Computed values

Q: What does HSE06-D3(BJ)//r2SCAN+rVV10 with a CCSD(T) cluster correction give for the reaction O-SiH2Me* + NH3 → O-SiHMe(NH2)* + H2 (co-reactant's ligand exchange; following O-H* + SiH3Me → O-SiH2Me* + H2; the grafted Si is bonded to one O of the surface) on (101)-oriented alpha-cristobalite SiO₂ with a silanol number of 4.9 OH/nm2 (all single silanols) (in-plane supercell area of 1.63 nm²) (remark: r2SCAN+rVV10 missed its lab check on barriers; a higher saddle may lie on the way)?
A: The forward barrier from the adsorbed state is 1.57 eV, the E(TS) − E(separated reactants) is 0.90 eV and the reverse activation energy relative to the adsorbed products is 1.81 eV.